* Ca3Al2Ge2 (space group C2/m, no. 12): r2SCAN real permittivity ε′ at 633 nm 2.9, imaginary part of the dielectric function at 633 nm 15
* NaYSi2O6 (space group P2_1/c, no. 14): r2SCAN effective mass of electrons 0.51 mₑ
* C6H5IO (space group P2_12_12_1, no. 19): r2SCAN+rVV10 number of electrons in occupied 2p states per C atom 2.8, band center ε_2p − E_VBM of occupied C states -4.69 eV, number of electrons in occupied 1s states per H atom 0.6, band center ε_1s − E_VBM of occupied H states -6.11 eV, number of electrons in occupied 2p states per O atom 4.7, band center ε_2p − E_VBM of occupied O states -5.40 eV
* Fr2KVF6 (space group R-3m): r2SCAN+U VBM offset between the two spin channels 3.44 eV, energy separation between the spin-up and spin-down conduction band minima 1.23 eV
* FePd2 (space group Immm, no. 71): r2SCAN m(Fe) 3.43 μB, m(Pd) 0.29 μB
* RbGd2F7 (space group Cmmm, no. 65): HSE06 theoretical smallest direct gap 8.48 eV
* NiPdP (space group P-62m, no. 189): r2SCAN number of electrons in occupied 3d states per Ni atom 8.8, barycentre of the filled part of the Ni 3d band referenced to the Fermi energy -2.58 eV, number of electrons in occupied 4d states per Pd atom 9.1, barycentre of the filled part of the Pd 4d band referenced to the Fermi energy -3.95 eV, number of electrons in occupied 3p states per P atom 3.7, barycentre of the filled part of the P 3p band referenced to the Fermi energy -5.67 eV
* LaPtIn3 (space group I4mm, no. 107): r2SCAN DOS(EF) 0.47 per eV per atom
* CrMnPd4Ga2 (space group P4/mmm, no. 123): r2SCAN number of electrons in occupied 4s states per Ga atom 1.2, barycentre of the filled part of the Ga 4s band referenced to the Fermi energy -7.34 eV, number of electrons in occupied 4p states per Ga atom 2.4, barycentre of the filled part of the Ga 4p band referenced to the Fermi energy -3.94 eV
* YZrAs (space group I4/mmm, no. 139): r2SCAN number of electrons in occupied 4p states per As atom 3.8, barycentre of the filled part of the As 4p band referenced to the Fermi energy -3.62 eV
* ZrAgGaAl (space group Pmmm): r2SCAN minimum Ag–Al interatomic distance 2.87 angstrom, minimum Zr–Ga interatomic distance 2.87 angstrom
* Y5Sn3S (space group P6_3/mcm, no. 193): r2SCAN bulk modulus K 73 GPa
* La2Sc (space group P-62m, no. 189): r2SCAN minimum La–Sc interatomic distance 3.42 angstrom
* Cs2CuCl3F (space group Immm): r2SCAN+rVV10 shifted to the HSE06 gap na(589 nm) 2.34, index of refraction for b-polarized light (589 nm) 1.63, nc(589 nm) 1.78
* Y2Co3Ge (space group P6_3/mmc, no. 194): r2SCAN Y-site Vzz -2.17 ×10²¹ V/m², yttrium electric field gradient (EFG) asymmetry parameter 0.00, Co-site Vzz -1.06 ×10²¹ V/m², cobalt electric field gradient (EFG) asymmetry parameter 0.66, Co quadrupolar coupling magnitude 10.8 MHz, max. NQR freq. (Co) 2.21 MHz
* TlPdRhF6 (space group P312, no. 149): r2SCAN shifted to the HSE06 gap direct absorption onset at α = 1 μm⁻¹ 3.19 eV, theoretical offset of the absorption onset above the band gap 0.00 eV, direct absorption onset at α = 10 μm⁻¹ 3.37 eV, coefficient of direct absorption for 589 nm light 0.00 per μm, ideal solar cell efficiency η (thickness L = 0.5 μm, direct absorption) 2.1 %
* Sc2Se2S (space group Immm, no. 71): r2SCAN S-site Vzz -3.97 ×10²¹ V/m², sulfur electric field gradient (EFG) asymmetry parameter 0.44, S quadrupolar coupling magnitude 6.66 MHz, max. NQR freq. (S) 3.44 MHz
* Tl2Pb2NpO6 (space group C2/m, no. 12): r2SCAN+U volume magnetization μ0M 0.052 T
* Mg3Pt3Ga2 (space group P6_3/mcm, no. 193): r2SCAN average Bader volume of Mg 6.5 Å^3, average Bader volume of Pt 29.5 Å^3, average Bader volume of Ga 12.4 Å^3
* CsRbHfF6 (space group P-31c, no. 163): r2SCAN minimum Hf–F interatomic distance 2.01 angstrom, minimum Rb–F interatomic distance 2.81 angstrom, minimum Cs–F interatomic distance 3.01 angstrom
* CaNi5P2 (space group Immm, no. 71): r2SCAN V/N 12.8 Å³/atom
* Ni2CuAl (space group Cmmm, no. 65): r2SCAN Ni 3d projected DOS at the Fermi level (states/eV per Ni atom) 0.40, Cu 3d projected DOS at the Fermi level (states/eV per Cu atom) 0.17, Al 3p projected DOS at the Fermi level (states/eV per Al atom) 0.26
* La2Ru4IrB4 (space group Fmmm, no. 69): r2SCAN bulk modulus K 187 GPa
* AsTe2 (space group P-3m1, no. 164): r2SCAN+rVV10 Im ε_inter at ħω = 3 eV 3.9, Im ε_inter at ħω = 5 eV 1.2
* Ba2Au2Al6Si3 (space group I4mm, no. 107): r2SCAN number of electrons in occupied 5p states per Ba atom 5.9, barycentre of the filled part of the Ba 5p band referenced to the Fermi energy -13.68 eV, number of electrons in occupied 5d states per Au atom 9.5, barycentre of the filled part of the Au 5d band referenced to the Fermi energy -5.91 eV, number of electrons in occupied 3p states per Al atom 2.2, barycentre of the filled part of the Al 3p band referenced to the Fermi energy -4.14 eV
* CaPd3B (space group P2_1/m, no. 11): r2SCAN average net Bader charge per Ca atom 1.39 e, average net Bader charge per Pd atom -0.52 e, average net Bader charge per B atom 0.17 e
* Bi2CuVO7 (space group P-1, no. 2): r2SCAN+U number of electrons in occupied 3d states per V atom 2.9, band center ε_3d − E_VBM of occupied V states -3.36 eV, number of electrons in occupied 2p states per O atom 4.9, band center ε_2p − E_VBM of occupied O states -2.65 eV
* Hg2C2S3I4 (space group P2_1/c, no. 14): r2SCAN+rVV10 shifted to the HSE06 gap static refractive index n(0) 2.38, electronic dielectric constant 5.67, real refractive index (589 nm) 2.64, zero-frequency electronic birefringence Δn(0) 0.446, birefringence at 589 nm 0.670, direct absorption onset at α = 1 μm⁻¹ 2.58 eV
* Sn3S2Br2 (space group C2/m, no. 12): r2SCAN+rVV10 shifted to the HSE06 gap index of refraction at 589 nm along a principal axis tilted 31° from a 3.31, index of refraction for b-polarized light (589 nm) 3.48, refractive index (589 nm, 47° from c) 3.84
* C16H16Cl2N4O6 (space group P-1, no. 2): r2SCAN+rVV10 average Bader volume of C 9.1 Å^3, average Bader volume of H 3.9 Å^3, average Bader volume of O 17.9 Å^3, average Bader volume of N 14.3 Å^3, average Bader volume of Cl 34.4 Å^3
* HfRhPdAu (space group Pmmm, no. 47): r2SCAN ratio of absorption cross-section to particle volume for a small sphere suspended in water at wavelengths of 400 to 700 nm 6.3 μm²/μm³, ratio of absorption cross-section to particle volume for a small sphere suspended in water at wavelengths of 700 to 1350 nm 1.5 μm²/μm³
* AgMn7O12 (space group Im-3, no. 204): r2SCAN+U real permittivity ε′ at 633 nm 4.8, imaginary part of the dielectric function at 633 nm 4.3